DFT results

- cubic Y2O3, V_O, charge +1, spin 1/2, about C1 symmetry, nucleus: Y with 5 O at 2.16 to 2.29 Å, 3.71 Å from the atom with the most spin: HSE (remark: hardly checked against measurements for such a metal; the orbital term is left out, and may be large; the isotropic part lacks core polarization) principal ⁸⁹Y hyperfine value (smallest in size) -19.0 MHz, principal ⁸⁹Y hyperfine value (middle in size) -19.2 MHz, principal ⁸⁹Y hyperfine value (largest in size) -31.6 MHz